Computed values

Q: What does r2SCAN give for an O atom (bonded to 1 In, 1 Ga and 2 Zn at 1.87 to 2.38 Å) in amorphous In-Ga-Zn oxide (In:Ga:Zn = 1:3:2) (defect-free, quenched sample 6) (remark: such values missed their lab check; a learned potential made the glass)?
A: The ¹⁷O quadrupolar coupling constant C_Q is 4.30 MHz and the quadrupolar asymmetry is 0.21.